{"formula": "Al2S3 (aluminum sulfide)", "sg": "C2/m", "case": "Al_S^{×} (site 3 of 3), supercell of 60 atoms, under aluminum-rich conditions", "xc": "MACE-MPA-0+D3(BJ) (machine-learned potential)", "energy of formation [eV]": 1.71}
{"formula": "PdPt4S8", "sg": "R-3m", "case": "Pd_i^{×}, 26-atom simulation cell, with respect to the elemental phases", "xc": "DFT (LDA)", "remark": "doubtful: it includes the strain energy of another functional's geometry", "energy of formation [eV]": -0.23}
{"formula": "I3Sc2", "sg": "C2/m", "case": "V_Sc^{×} (4-fold site), supercell of 30 atoms, under scandium-rich conditions", "xc": "r2SCAN+D3(BJ)", "energy of formation [eV]": 2.43}
{"formula": "N7Nb3Ti4", "sg": "C2/m", "case": "V_Nb^{×} (site 2 of 2), 42-atom simulation cell, with respect to the elemental phases", "xc": "SevenNet-l3i5 (machine-learned potential)", "energy of formation [eV]": 1.26}
{"formula": "La2Sc2Bi2P", "sg": "I4/mmm", "case": "neutral La vacancy, 35-atom cell, from the pure elements", "xc": "r2SCAN+SOC", "remark": "doubtful: it includes the strain energy of another functional's geometry", "energy of formation [eV]": 1.82}
{"formula": "Ge2La2Mg", "sg": "P4/mbm", "case": "V_Ge^{×}, 30-atom simulation cell, with respect to the elemental phases", "xc": "DFT (LDA)", "remark": "doubtful: it includes the strain energy of another functional's geometry", "energy of formation [eV]": 2.46}
{"formula": "CsTcCl6", "sg": "R-3m", "case": "neutral Tc interstitial, 32-atom cell, from the pure elements", "xc": "PET-OMat-S (machine-learned potential)", "energy of formation [eV]": 0.47}
{"formula": "F6FeTl", "sg": "R-3", "case": "F_i^{×}, 32-atom simulation cell, with respect to the elemental phases", "xc": "vdW-DF-cx", "remark": "doubtful: it includes the strain energy of another functional's geometry", "energy of formation [eV]": -0.08}
{"formula": "HgS3Zn2", "sg": "R3", "case": "V_Zn^{×} (site 2 of 2), 24-atom simulation cell, with respect to the elemental phases", "xc": "WC", "remark": "doubtful: it includes the strain energy of another functional's geometry", "energy of formation [eV]": 3.72}
{"formula": "CuIn", "sg": "P63/mmc", "case": "B_i^{×}, supercell of 24 atoms, under copper-rich conditions", "xc": "DFT-HSE06", "remark": "doubtful: it includes the strain energy of another functional's geometry", "energy of formation [eV]": 1.88}
{"formula": "Br2IZr", "sg": "Amm2", "case": "V_Br^{×} (site 3 of 3), 32-atom simulation cell, with respect to the elemental phases", "xc": "r2SCAN+D3(BJ)", "energy of formation [eV]": 4.06}
{"formula": "Ge4HfSnO8", "sg": "P2/m", "case": "neutral Ge vacancy (site 2 of 2), 42-atom cell, from the pure elements", "xc": "DFT-HSE06", "energy of formation [eV]": 1.40}
{"formula": "UOTe (uranium oxytelluride)", "sg": "P4/nmm", "case": "V_U^{×}, 24-atom simulation cell, with respect to the elemental phases", "xc": "DFT-r2SCAN", "remark": "doubtful: it includes the strain energy of another functional's geometry", "energy of formation [eV]": 4.20}
{"formula": "InN6Sc3Y2", "sg": "Pm", "case": "V_Y^{×} (site 1 of 2), 24-atom simulation cell, with respect to the elemental phases", "xc": "optB86b-vdW", "remark": "doubtful: it includes the strain energy of another functional's geometry", "energy of formation [eV]": 9.24}
{"formula": "Fe3LaO9Sr2", "sg": "P-3m1", "case": "V_Fe^{×} (site 2 of 2), 45-atom simulation cell, with respect to the elemental phases", "xc": "DFT-r2SCAN", "remark": "doubtful", "energy of formation [eV]": 4.36}
{"formula": "C4Hf2NbTi", "sg": "P2/m", "case": "V_Nb^{×}, 32-atom simulation cell, with respect to the elemental phases", "xc": "DFT-r2SCAN", "energy of formation [eV]": 8.07}
{"formula": "MgCd2Hg2S5", "sg": "Imm2", "case": "neutral Cd vacancy (site 2 of 2), 30-atom cell, from the pure elements", "xc": "MACE-MPA-0 (machine-learned potential)", "energy of formation [eV]": 3.06}
{"formula": "F9PdPt2", "sg": "P321", "case": "V_F^{×} (next to 2 Pt), 36-atom simulation cell, with respect to the elemental phases", "xc": "SevenNet-l3i5 (machine-learned potential)", "energy of formation [eV]": 2.67}
{"formula": "Br4KRb2Tl", "sg": "P2/m", "case": "V_Rb^{×} (site 2 of 2), 32-atom simulation cell, with respect to the elemental phases", "xc": "DFT-r2SCAN", "energy of formation [eV]": 4.70}
{"formula": "Al2NbRu3", "sg": "P4/mmm", "case": "V_Nb^{×}, 24-atom simulation cell, with respect to the elemental phases", "xc": "PET-OMat-S (machine-learned potential)", "energy of formation [eV]": 3.84}
{"formula": "KH2N", "sg": "P21212", "case": "neutral H vacancy, 32-atom cell, from the pure elements", "xc": "DFT-PBEsol", "energy of formation [eV]": 2.58}
{"formula": "LiFeO3", "sg": "R-3", "case": "neutral Li vacancy, 40-atom cell, from the pure elements", "xc": "DFT-PBEsol", "energy of formation [eV]": 4.83}
{"formula": "AlAs3Ga4Sb2", "sg": "Cm", "case": "V_As^{×} (next to 1 Al and 3 Ga), 30-atom simulation cell, with respect to the elemental phases", "xc": "DFT-PBEsol", "remark": "doubtful", "energy of formation [eV]": 3.15}
{"formula": "CoNbO6Sr2", "sg": "Fm-3m", "case": "Sr_Nb^{×}, 40-atom simulation cell, with respect to the elemental phases", "xc": "DFT-r2SCAN", "remark": "doubtful", "energy of formation [eV]": 8.11}
{"formula": "AgAuF6", "sg": "P312", "case": "Ag_i^{×}, 24-atom simulation cell, with respect to the elemental phases", "xc": "DFT-PBEsol", "energy of formation [eV]": -0.32}
{"formula": "CaOCl", "case": "neutral O vacancy in a sheet, 24-atom cell, from the pure elements", "xc": "DFT (LDA)", "remark": "doubtful: it includes the strain energy of another functional's geometry", "energy of formation [eV]": 1.17}
{"formula": "thiospinel nickel cobalt sulfide", "case": "V_Ni^{×}, 28-atom simulation cell, with respect to the elemental phases", "xc": "r2SCAN-L", "remark": "doubtful: it includes the strain energy of another functional's geometry", "energy of formation [eV]": 1.58}
{"formula": "Pd5In", "sg": "R32", "case": "neutral Pd vacancy (next to 3 In and 9 Pd), 24-atom cell, Pd-rich", "xc": "PET-OMAD-S (machine-learned potential)", "energy of formation [eV]": 1.08}
{"formula": "Sn2BiSb3Te8", "sg": "Cm", "case": "neutral Te interstitial, 42-atom cell, from the pure elements", "xc": "optB88-vdW", "remark": "doubtful: it includes the strain energy of another functional's geometry", "energy of formation [eV]": 1.73}
{"formula": "MgTi2Rh3", "sg": "P4/mmm", "case": "neutral Rh-on-Ti antisite, 24-atom cell, from the pure elements", "xc": "PET-OMAD-S (machine-learned potential)", "energy of formation [eV]": 1.25}
{"formula": "BeGeNa2Se4", "sg": "I-4", "case": "V_Na^{×} (site 2 of 2), 32-atom simulation cell, with respect to the elemental phases", "xc": "DFT-HSE06", "remark": "doubtful: it includes the strain energy of another functional's geometry", "energy of formation [eV]": 3.52}
{"formula": "C2HfSi", "sg": "P3m1", "case": "Si_Hf^{×} (site 3 of 4), 48-atom simulation cell, with respect to the elemental phases", "xc": "r2SCAN+SOC", "remark": "doubtful: it includes the strain energy of another functional's geometry", "energy of formation [eV]": 0.76}